O/Ge(100) at a coverage of 6.3 nm⁻² (substrate initially bare with p(2×2) buckled dimers), recoil ejection of GeO from the surface, kick along the outward normal to the group GeO as a whole with ligands that it shared with its neighbours, which has 1 Ge-O and 1 O-Ge bonds to the surface and whose Ge is outermost, 1.28 nm² cell at 0 K, one trajectory after a recoil of 7.037 eV by r²SCAN molecular dynamics => greatest force pulling the GeO back 5.22 eV/Å, rise of the GeO at the greatest force 0.630 Å, angle of its flight from the normal (as the GeO comes clear) 37 degrees, kinetic energy of its lateral motion (as the GeO comes clear) 0.28 eV, kinetic energy of its rotation and vibration (as the GeO comes clear) 0.12 eV, kinetic energy of the slab (as the GeO comes clear) 0.75 eV
amorphous In-Ga-Zn oxide (In:Ga:Zn = 1:3:6), O atom (bonded to 1 Ga and 3 Zn; 3.65 Å from the defect) at interstitial H (charge -1; as a hydroxyl; nearest metals Zn at 2.4 Å, Zn at 2.4 Å, Ga at 2.6 Å, In at 2.7 Å and Ga at 3.0 Å) by HSE06 on r²SCAN geometries (remark: such values missed their lab check; a learned potential made the glass; metals trap two of the electrons, and in HSE06 such forms are almost never as stable as charge +1; includes a lasting rearrangement of the glass) => quadrupole coupling C_Q of ¹⁷O 2.74 MHz
the reaction SiN(CH3)2* → N(CH3)2* + Si* on Ni/Si-terminated NiSi(010) (axes b < a < c) by RPBE//rev-vdW-DF2 => activation barrier from the adsorbed reactant 0.14 eV
F-substituted a-HfO$_{2}$ that started with 6.7 OH per nm², with 1.7 F per nm² replacing OH, recoil ejection of HfF from the surface, T = 0 K, supercell area 1.19 nm², one trajectory following a 17.91 eV outward normal recoil of the whole HfF species, with its Hf atom 3.22 Å deeper than the topmost atom and 5 Hf–O bonds to the surface by r²SCAN molecular dynamics (remark: may be off, as the trajectory didn't conserve energy well; a learned potential made the glass) => gain in potential energy (at 13.3 fs) 1.85 eV, gain in potential energy (at 26.8 fs) 4.49 eV, gain in potential energy (at 41.8 fs) 6.16 eV, gain in potential energy (at 58.3 fs) 7.89 eV, gain in potential energy (at 77.8 fs) 9.50 eV, gain in potential energy (at 101.8 fs) 10.99 eV
substrate-free graphene, one impact of a neutral 50 eV Ar atom, target at 0 K, bombarded at 55° to the normal, line of incidence 1.92 and 1.27 Å from two C atoms in the top surface plane, when the incident particle experiences the largest force by RPBE on r²SCAN geometries (remark: not checked against measurements; one trajectory, not a mean) => potential energy (relative to the slab at rest and the projectile far away) 11.16 eV
silicon in place of an hafnium atom in amorphous Hf$_{41}$Si$_{11}$N$_{48}$, mean of the per-site values by RPBE on r²SCAN geometries (remark: not checked against measurements; a learned potential made the glass; some hops don't start from their lowest state; only 2 sites gave a value; sites were chosen for an easy hop of the host's atom) => binding energy to a neighbouring Hf vacancy (positive if they attract) -0.08 eV, activation energy of the vacancy hop relative to Hf's own (barrier difference less binding) -0.75 eV
F-terminated α-Al$_{2}$O$_{3}$(0001) (15.3 F/nm²), ligand transfer F* + TaCl5 → Cl* + TaFCl4, which hands Cl to a top Al atom (originally bonded to 3 O and 3 F), surface area of 1.37 nm² per cell by r²SCAN+rVV10 (remark: a surface atom is also pulled from its site; the product has a lower form) => length of the new Cl-Al bond in the product 2.05 Å
bare RuO2(110), ordered monolayer of the sulfonic acid C8H18O3S (R-SO3H → RSO3* + H*, R = octyl, H* on a surface anion), 2.55 molecules per nm², 1 per cell by rev-vdW-DF2 (remark: this kind of calculation missed its lab check; r2SCAN+rVV10's magnetism here may be an artefact; without spin, though the layer may be magnetic) => monolayer thickness (from the uncoated surface's top atom to the molecules', not counting H) 6.4 Å
MgO in Fm-3m, Fe on Mg's site, charge 0, spin 2, about C2h symmetry, nucleus: Mg with 6 O at 2.06 to 2.11 Å, 4.21 Å from the atom with the most spin, mean of 4 alike by HSE06 (remark: the isotropic part lacks core polarization) => isotropic ²⁵Mg hyperfine coupling a -0.47 MHz, axial ²⁵Mg hyperfine coupling b (A∥ = a + 2b) -0.10 MHz
GaP, gallium-site copper, net spin moment: 1 μB for charge -1, 0 μB for charge -2 by HISS (remark: such values missed their lab check) => vertical emission energy if radiative (electron capture at charge -1) 1.45 eV, vertical photoionization energy (electron release from charge -2) 1.76 eV, vertical emission energy if radiative (hole capture at charge -2) 0.79 eV, vertical photoionization energy (hole release from charge -1) 1.09 eV
amorphous 3:1:1 indium-gallium-zinc oxide, O atom (bonded to 2 In and 2 Zn; 2.57 Å from the defect) at an O vacancy with one H 2.1 Å away (charge -1; as H on metal; the missing O was bonded to 1 In and 3 Zn; the metals nearest to the vacant site are Zn at 1.6 Å, Zn at 1.9 Å, In at 2.0 Å, Zn at 2.7 Å and Zn at 3.3 Å) by HSE06 on r²SCAN geometries (remark: such values missed their lab check; a learned potential made the glass; it may ionize in a larger cell; metals trap two of the electrons, and in HSE06 such forms are almost never as stable as charge +1) => quadrupole coupling C_Q of ¹⁷O 5.14 MHz
Au in Fm-3m, Se on Au's site at the coherent twin boundary on (111) by r²SCAN (VASP) (remark: this method missed its lab check; a lower structure may be missing) => change in the fault energy per 1% of sites (estimated for a dilute random solution) -2.4 mJ/m²
β-SiC, nickel interstitial, zero net charge by PBEsol (partly with r²SCAN force constants) + T-matrix (remark: not checked against measurements) => lowest resonant phonon-scattering frequency (sharp or broad, from the scattering phase shifts) 5.0 THz
amorphous In-Ga oxide (In:Ga = 1:5), Ga atom (bonded to 5 O; 3.14 Å from the defect) at interstitial H (charge +1; as a hydroxyl; nearest metals Ga at 2.4 Å, Ga at 2.6 Å, Ga at 2.7 Å, In at 2.8 Å and In at 2.9 Å) by r2SCAN (remark: such values missed their lab check; a learned potential made the glass) => quadrupole coupling C_Q of ⁷¹Ga -9.8 MHz, field-gradient asymmetry η 0.66
InP in F-43m, Ga on In's site at the P core of the 90° Shockley partial, Burgers vector 1/6⟨112⟩, line along ⟨110⟩, glide plane (111), core structure: glide set, with the double-period reconstruction, one defect per 16.7 Å of line by HSE06 on r²SCAN geometries (remark: not checked against measurements) => most stable charge state (at the core, Fermi level at mid-gap) 0.00 e, most stable charge state (in the bulk, Fermi level at mid-gap) 0.00 e
CdI2-type HfS$_{2}$, hafnium-site lead by DD-RSH-CAM (remark: a lower state may be missing; a charge may not be stable) => emission width at 300 K (hole capture at charge -1) 0.35 eV
hydroxylated hexagonal La2O3(0001), with 10.0 OH per nm², band of the antisymmetric La-O stretch of O bonded to three La and Mo (mixed with the bend of OH bonded to three La; skeletal bend at Mo bonded to Cl and four O; one mode per cell) at the reacting site after the step O-H* + MoO2Cl2 → O-MoO2Cl* + HCl, 1.2 nm² cell by PBEsol (remark: one of several forms of this termination; the product may have lower forms) => mean length of the stretching bonds 2.586 Å
single Hf atom on freestanding 1H-MoSe$_{2}$ monolayer with two adjacent Se column vacancies (four Se atoms missing) by HSE06+rVV10 on r²SCAN+rVV10 geometries (remark: the same calculation in r2SCAN+rVV10 missed its lab check; at its deepest site the atom has taken the place of one Mo, which it pushed off) => binding energy (at its deepest site, against the free atom, positive if bound) 7.53 eV, energy relative to an adatom on the pristine sheet (at its deepest site) -5.32 eV
Cu(P(CH3)3)Cp adsorbed on Al-terminated θ-CuAl2(001) precovered with 2.7 CH3CH(CH2)CH3 per nm², in-plane cell area 1.83 nm² by r²SCAN+rVV10//rev-vdW-DF2 (remark: the same calculation in rev-vdW-DF2 missed its lab check on clean surfaces; the search may have missed a lower arrangement of the layer) => formation energy (against Cu(P(CH3)3)Cp(g)) -2.21 eV, change in adsorption energy from the clean surface (positive if weaker) -0.43 eV
an O vacancy with 2 N in place of 2 O beside it near the interface of orthorhombic HfO2(100) on amorphous SiO2, 0.3 Å into the orthorhombic HfO2 from interface 1 by HSE06 (remark: one site in one model; shallow levels aren't counted; the defect moves or rebonds away from this site; includes a wider rearrangement of the stack; a more oxidized form may be more stable) => stable charge with the Fermi level at the VBM of orthorhombic HfO2 4 e, stable charge with the Fermi level at the CBM of orthorhombic HfO2 -2 e
IrAl in Pm$\bar{3}$m, no. 221, aluminum-site potassium by RPBE on r²SCAN geometries (remark: not checked against measurements; may not be converged with the cell's size) => solution energy (against bulk K and bulk Al) 5.73 eV
Si-substituted Ni site at the metastable NiAl(110)–N-terminal wurtzite AlN(000$\bar{1}$) coincidence-lattice interface, A = 0.93 nm² per solute, coincidence lattice of 8:11 surface meshes, azimuthal rotation 12.4°, AlN strained by 3.7% and -2.7% by r2SCAN (remark: this method missed its lab check; an idealized interface, with no sites tried inside the AlN; the clean interface may be only metastable; the conductor would break within itself first; the fracture surfaces are metastable) => Rice-Wang change in the work of separation per solute atom (negative if embrittling) (solute on the NiAl fracture surface) -0.70 eV, change in the work of separation per area (solute on the NiAl fracture surface) -0.12 J/m²
AlN(10$\bar{1}$0) surface with every topmost Al capped by one OH and every topmost N by one H, W atom (bonded to 6 F, and to O of the surface) of intact adsorbed WF6, adsorbate coverage of 1.08 per nm² by r²SCAN ΔSCF on r²SCAN+rVV10 geometries (remark: its lab check passed, but had no case like this; the surface is metastable, as it has a lower form; partly dissociated, with a bond stretched by over 18%; its calibration, in a metal, may not carry over; at best metastable, as a reacted form is lower; a bond of the surface opens; less sure, as electrons probably drifted into a level that the hole pulls down; functionals disagree widely; less sure for a transition metal in a compound) => core-level W 4f7/2 binding energy (from the vacuum level of the adsorbate-free surface, calibrated to one measured line) 42.32 eV
monoclinic ZrO$_{2}$ in P2$_{1}$/c, no. 14, pair made of oxygen-site nitrogen and zirconium-site niobium, charge -1, spin 1/2, on the O site with 4 Zr at a mean 2.21 Å, about C1 symmetry, nucleus: Nb with 6 O at 2.03 to 2.28 Å and 1 N at 2.04 Å, part of the defect and with the most spin by PBEsol on HSE06 geometries (remark: not checked against measurements) => quadrupole coupling eQVzz/h of ⁹³Nb 78.6 MHz